DFT results

Q: What does r2SCAN+D4+SOC give for the (010) surface of InGa2P2Sb (Cm) (6.2 Å film)?
A: The electron affinity is 4.68 eV.

Q: What does r2SCAN meta-GGA give for the (11-20) surface plane of Nb2CN (No. 194) (7.8 Å slab)?
A: The density of states within about 0.2 eV of the Fermi level is 0.513 states/eV per atom.

Task: estimate the r2SCAN meta-GGA result for a (010) film of Hf3Ti2In (~13 Å thick ({110} of the parent tetragonal lattice), outermost Ti replaced by Zr) (remark: doubtful).
Answer: work function 4.17 eV

Q: What does DFT-LDA give for the (10-10) surface of ScZrN2 (R-3m) (9.2 Å film) (remark: doubtful: it includes the strain energy of another functional's geometry)?
A: The surface energy is 3.37 J/m2.

Q: What does OFR2 give for SrAsP2 (No. 2)?
A: The volume is 23.1 Å³/atom.

Task: estimate the OFR2 result for La3IrIn3Sn2 (No. 189) (remark: doubtful: it includes the strain energy of another functional's geometry).
Answer: formation energy -0.78 eV/atom

Task: estimate the HSE06 hybrid DFT result for the (110) surface plane of TiB (No. 62) (8.1 Å slab).
Answer: density of states within about 0.2 eV of the Fermi level 0.293 states/eV per atom

Task: estimate the BLYP result for Fe2Au4Pd3 (No. 12) (remark: doubtful: it includes the strain energy of another functional's geometry).
Answer: formation energy 0.05 eV/atom

Q: What does r2SCAN meta-GGA give for V_As^0 (site 3 of 3) in B6PAs3Sb2 (No. 156) (48-atom supercell, elemental reference states)?
A: The formation energy is 5.38 eV.

Task: estimate the DFT (PBEsol) result for the (100) surface of BaAuZn2Si (I4mm) (8.8 Å film).
Answer: work function 3.47 eV

Task: estimate the optB88-vdW result for La6Pd9Au3Si2Sb10 (P2) (far pair) (remark: doubtful: it includes the strain energy of another functional's geometry).
Answer: interaction energy of the pair (negative for attraction) -0.234 eV

Q: What does PET-MAD-S 1.6 (machine-learned potential) give for a neutral Ge vacancy in Ca3PdIn3Ge2 (P31m) (27-atom cell, from the pure elements)?
A: The formation energy is 1.26 eV.

Task: estimate the HSE06 hybrid DFT result for the (11-20) surface of Be2Zr (P6/mmm) (9.5 Å film).
Answer: computed band gap 0.00 eV

Task: estimate the HSE06 hybrid DFT result for the (010) surface plane of WAs2 (No. 12) (9.9 Å slab).
Answer: density of states within about 0.2 eV of the Fermi level 0.232 states/eV per atom

Q: What does MACE-MPA-0 (machine-learned potential) give for Sn substituting for Bi in Hf6VBi2 (P31m) (1 in 6)?
A: The substitution energy is -0.46 eV.

Q: What does r2SCAN+SOC give for C_i^0 in Sc5SbTe4 (No. 87) (cell size N_atoms = 30)?
A: The density of states within about 0.4 eV of the Fermi level is 0.583 states/eV per atom.